DFT results

1. CrSb2 [Pnn2], uniaxially strained by -1% along [100]: PBEsol N(E) within ~0.4 eV of E_F 0.429 states/eV per atom, largest atomic spin magnetic moment 2.465 μB, energy difference ΔE with respect to the unstrained lattice 0.788 meV/atom, σ_uniaxial (tensile > 0) -1.139 GPa [measured: unstrained CrSb2 (marcasite/loellingite type, Pnnm): ordered moment 1.94 μB (for Cr, 4 K, neutron diffraction)]
2. ZrIr2SiGe [I4mm]: PBEsol N(E) within ~0.4 eV of E_F 0.362 states/eV per atom
3. CoOF [P41212]: WC (remark: not the ground state) N(E) within ~0.4 eV of E_F 0.706 states/eV per atom, spin polarization near the Fermi level -40.80 %, largest atomic spin magnetic moment 1.655 μB
4. 4Hb-TaSe2 [P63/mmc], (10-10) biaxial strain, ε_∥ = +2.4%, ε_⊥ = 0: rev-vdW-DF2 N(E) within ~0.4 eV of E_F 0.571 states/eV per atom, energy difference ΔE with respect to the unstrained lattice 7.285 meV/atom, average in-plane normal stress (+ tensile, − compressive) 2.205 GPa
5. Ca2Ni6Cu3Ag [Imm2], ε = +1.5% along [001], all other strain components zero: SOGGA N(E) within ~0.4 eV of E_F 1.026 states/eV per atom, energy difference ΔE with respect to the unstrained lattice 1.831 meV/atom, σ_uniaxial (tensile > 0) 2.853 GPa
6. Zr3SnSe2Te6 [P2/m]: r²SCAN+rVV10 N(E) within ~0.4 eV of E_F 0.335 states/eV per atom
7. Fe5CoGa2 [Pbam]: WC N(E) within ~0.4 eV of E_F 0.696 states/eV per atom, spin polarization near the Fermi level -62.78 %, largest atomic spin magnetic moment 2.446 μB
8. Mn2FePt9 [P-3m1]: PBEsol N(E) within ~0.4 eV of E_F 0.818 states/eV per atom, spin polarization near the Fermi level 4.90 %, largest atomic spin magnetic moment 3.778 μB